## trigonal YScAg2Ge2 in P3m1, #156
HSE12s+SOC results
electronic density of states near the Fermi level (within about 0.2 eV): 0.115 states/eV per atom

## hexagonal TaRuC in P-62m, #189, in the ZrRuC lattice
DFT-PBEsol results
electronic density of states near the Fermi level (within about 0.2 eV): 0.576 states/eV per atom

## tetragonal BaPtGa in P4/nmm, #129
DFT-r2SCAN results
electronic density of states near the Fermi level (within about 0.2 eV): 0.657 states/eV per atom
orientationally averaged unscreened plasma frequency: 3.664 eV
unscreened plasma energy in the basal plane: 4.079 eV
intraband plasma frequency ωp (E ∥ c): 2.644 eV
(ρλ)_avg over directions: 19.15 10⁻¹⁶ Ω m²
ρ0λ within the basal plane: 16.40 10⁻¹⁶ Ω m²

## hexagonal Ni3N in P6322, #182, (10-10) in-plane biaxial strain of +1.2%
DFT-r2SCAN results
electronic density of states near the Fermi level (within about 0.2 eV): 0.575 states/eV per atom
energy relative to the unstrained structure: 2.595 meV/atom
average in-plane stress (tensile positive): 3.487 GPa

## rhombohedral Ba2CuSi in R3m, #160
r2SCAN+SOC results
electronic density of states near the Fermi level (within about 0.2 eV): 0.623 states/eV per atom
⟨vF⟩: 3.236 10⁵ m/s

## alpha-Ti in P63/mmc, -1% uniaxial strain along [0001]
DFT (LDA) results
electronic density of states near the Fermi level (within about 0.2 eV): 1.135 states/eV per atom
⟨vF⟩: 2.689 10⁵ m/s
energy relative to the unstrained structure: 0.624 meV/atom
uniaxial tensile stress (negative in compression): -1.485 GPa

## monoclinic La2CoRh2Ni in C2/m, #12, +0.8% uniaxial strain parallel to [010]
TM results
electronic density of states near the Fermi level (within about 0.2 eV): 0.770 states/eV per atom

## cubic HfPdAgGa in F-43m, #216
PBEsol+SOC results
electronic density of states near the Fermi level (within about 0.2 eV): 0.369 states/eV per atom
⟨vF⟩: 5.370 10⁵ m/s

## Nb3Au2 in I4/mmm
DFT (LDA) results
electronic density of states near the Fermi level (within about 0.2 eV): 0.676 states/eV per atom

## tetragonal Ti3Fe2Zn in P4/mmm, #123, P = 2.5 GPa
DFT-HSE06 results
electronic density of states near the Fermi level (within about 0.2 eV): 0.167 states/eV per atom

## monoclinic HfZrSe2Te2 in Cm, #8, (100) in-plane biaxial strain of -1.5%
r2SCAN+D3(BJ)-ATM results
electronic density of states near the Fermi level (within about 0.2 eV): 0.154 states/eV per atom
energy relative to the unstrained structure: 4.286 meV/atom
average in-plane stress (tensile positive): -1.608 GPa

## rhombohedral Pt2Cu3 in R-3m, #166, (0001) in-plane biaxial strain of +2.4%
DFT (LDA) results
electronic density of states near the Fermi level (within about 0.2 eV): 0.388 states/eV per atom
energy relative to the unstrained structure: 16.64 meV/atom
average in-plane stress (tensile positive): 8.265 GPa

## orthorhombic Ba2AuSb in Amm2, #38
DFT-r2SCAN results
electronic density of states near the Fermi level (within about 0.2 eV): 0.206 states/eV per atom
⟨vF⟩: 2.297 10⁵ m/s
relative total energy (Fm-3m phase taken as zero): 66.87 meV/atom

## HfTaSi in Ima2
MS2 results
electronic density of states near the Fermi level (within about 0.2 eV): 0.520 states/eV per atom
relative total energy (P4/nmm phase taken as zero): 6.30 meV/atom

## tetragonal K3O4F in I4/mmm, #139
DFT-HSE06 results
electronic density of states near the Fermi level (within about 0.2 eV): 0.911 states/eV per atom

## tetragonal MgNiIn in I4mm, #107, in the MgPtIn lattice
DFT (LDA) results
electronic density of states near the Fermi level (within about 0.2 eV): 0.442 states/eV per atom
⟨vF⟩: 6.412 10⁵ m/s

## tetragonal LaMo2Si2C in P4/mmm, #123
DFT-r2SCAN results
electronic density of states near the Fermi level (within about 0.2 eV): 0.443 states/eV per atom
orientationally averaged unscreened plasma frequency: 3.776 eV
unscreened plasma energy in the basal plane: 3.910 eV
intraband plasma frequency ωp (E ∥ c): 3.492 eV
(ρλ)_avg over directions: 15.93 10⁻¹⁶ Ω m²
ρ0λ within the basal plane: 15.33 10⁻¹⁶ Ω m²

## rhombohedral InAl3NSb3 in R3m, #160
DFT-HSE06 results
electronic density of states near the Fermi level (within about 0.2 eV): 0.219 states/eV per atom

## rhombohedral BaLaTe2 in R-3m, #166
DFT-PBEsol results
electronic density of states near the Fermi level (within about 0.2 eV): 0.500 states/eV per atom
⟨vF⟩: 5.299 10⁵ m/s
isotropic shear modulus μ (Hill approximation): 23.06 GPa
Young's modulus (Voigt–Reuss–Hill average): 59.13 GPa
C11: 74.27 GPa
C12: 22.77 GPa

## trigonal Sr3N2 in P-3m1, #164
r2SCAN+D3(BJ) results
electronic density of states near the Fermi level (within about 0.2 eV): 0.840 states/eV per atom

## tetragonal ZrNbSe4 in I-4m2, #119, -1.5% uniaxial strain parallel to [001]
DFT (LDA) results
electronic density of states near the Fermi level (within about 0.2 eV): 0.366 states/eV per atom
energy relative to the unstrained structure: 1.285 meV/atom
uniaxial tensile stress (negative in compression): -1.180 GPa

## trigonal Ga2Al2N3P in P3m1, #156, +1.6% uniaxial strain parallel to [1-100]
HISS results
electronic density of states near the Fermi level (within about 0.2 eV): 0.010 states/eV per atom

## LuIr in P63/mmc
AM05 results
electronic density of states near the Fermi level (within about 0.2 eV): 0.959 states/eV per atom
⟨vF⟩: 3.759 10⁵ m/s

## orthorhombic Zr4CN in Cmmm, #65, (010) in-plane biaxial strain of -2%
DFT-PBEsol results
electronic density of states near the Fermi level (within about 0.2 eV): 0.618 states/eV per atom
energy relative to the unstrained structure: 15.77 meV/atom
average in-plane stress (tensile positive): -8.091 GPa